| Formula | Symmetry | System | Functional | Result | expt. |
|---|---|---|---|---|---|
| L12 Pd3Pb | - | - | GGA-PBEsol | net spin moment 0.0 μB/atom | - |
| In2AlP3 | No. 119 | - | r²SCAN+rVV10 | atomic volume 24 Å3/atom | - |
| fluorite-type strontium fluoride | - | treated as non-magnetic | r²SCAN | E_f -4.2 eV/atom | SrF2 (CaF2 type, Fm-3m): formation enthalpy -290.9 kcal/mol (298 K) |
| Ni16Ti7MoO32 | No. 215 | - | HSE | calculated Eg 2.6 eV | - |
| YAg6Si2 | No. 123 | - | r²SCAN | elastic shear modulus 36 GPa; Young's modulus of elasticity 96 GPa | - |
| (112)-oriented Pd5InAs surface | No. 123 | - | RPBE | ΔE_H (RPBE) -0.48 eV | - |
| Ca15SnGe16O48 | No. 8 | - | r²SCANh | net spin moment 0.0 μB/atom | - |
| CsAsTe2 | P21/c | - | HSE | calculated minimum direct band gap 1.17 eV; calculated band gap with SOC 1.01 eV | - |
| Bi2O2(SO4) | No. 15 | Cr incorporated on the Bi sublattice | r²SCAN, against HSE06's band edges | donor ionization energy 2.66 eV; acceptor level above the VBM 2.84 eV; deepest defect level measured from the nearest band edge 1.37 eV | - |
| ThSn2 | Cmcm | (131) surface | r²SCAN | WF 3.8 eV | - |
| Ga3AlO6 | Cm | (40-1) surface | r²SCAN | specific surface energy 1.2 J/m2 | - |
| CrGeS3 | No. 148 | - | r²SCAN+rVV10 | crystal density 3.79 g/cc; decomposition energy (negative if stable) 30 meV/atom; crystal binding energy relative to isolated atoms 4.09 eV/atom | - |
| AgMgGaSe3 | No. 4 | - | HSE | calculated minimum direct band gap 2.04 eV; calculated band gap with SOC 1.98 eV; crystal density 4.74 g/cc; decomposition energy (negative if stable) 5 meV/atom | - |
| Zn3BeSe4 | No. 215 | Ti incorporated on the Zn sublattice | r²SCAN, against HSE06's band edges | donor ionization energy 1.41 eV; deepest defect level measured from the nearest band edge 1.41 eV | - |
| Er2Rh3Ga5 | No. 72 | - | r²SCAN | atomic volume 17 Å3/atom | - |
| Ca2Ti3O8 | No. 12 | - | r²SCAN | elastic shear modulus 58 GPa; Young's modulus of elasticity 153 GPa | - |